According to harmonic transition-state theory on optB88-vdW//rev-vdW-DF2, Al(CH3)Cl* → AlCl* + CH3* on Rh(111) (remark: the same calculation in rev-vdW-DF2 missed its lab check on barriers) has a base-10 logarithm of the forward reaction rate constant in s⁻¹ at 200 °C of 10.4, a base-10 logarithm of the forward reaction rate constant in s⁻¹ at 300 °C of 10.8, a base-10 logarithm of the forward reaction rate constant in s⁻¹ at 400 °C of 11.0 and a log10(k_rev/s⁻¹) at 300 °C, per site at unit coverages of 11.0.

At the harmonic transition-state theory on rev-vdW-DF2 level, Ir–ring bond cleavage in Ir(cyclo[CCHCHCHCH])(C2H4)2* on Ir(211) to give adsorbed Ir(C2H4)2 and adsorbed cyclo[CCHCHCHCH] (remark: this method missed its lab check on barriers; the barrier may be too low, as DFT didn't follow the whole path) shows a base-10 logarithm of the forward reaction rate constant in s⁻¹ at 200 °C of 5.7, a base-10 logarithm of the forward reaction rate constant in s⁻¹ at 300 °C of 6.9, a base-10 logarithm of the forward reaction rate constant in s⁻¹ at 400 °C of 7.7 and a log10(k_rev/s⁻¹) at 300 °C, per site at unit coverages of 7.0.